DFT results

According to MS2, AuLi in Pm-3m (at the lattice parameters of AuMg) has an electronic density of states near the Fermi level (within about 0.2 eV) of 0.228 states/eV per atom and an average vF of 11.28 10⁵ m/s.
At the PET-OMat-S (machine-learned potential) level, LiAgTa2O6 in R32 (biaxial ε∥ = -1.5%, (0001) plane) shows a volume per atom of 11.6 Å³ per atom.